Simulation summary

Task: estimate the PBEsol on r2SCAN geometries result for an added W atom in a-Ta39Al14N47 (starting positions at the largest voids, after relaxation, mean over sites) (remark: the same calculation in r2SCAN missed its lab check; a learned potential made the glass; single hops understate the barrier to diffusion).
Answer: energy barrier of the most facile single hop 1.26 eV and E_sol at the saddle point of the easiest hop, referenced to bulk W 3.33 eV

Task: estimate the RPBE on r2SCAN geometries result for an added Re atom in a-Ta50Si20N30 (starting positions at the largest voids, after relaxation, mean over sites) (remark: the same calculation in r2SCAN missed its lab check; a learned potential made the glass; single hops understate the barrier to diffusion).
Answer: energy barrier of the most facile single hop 1.08 eV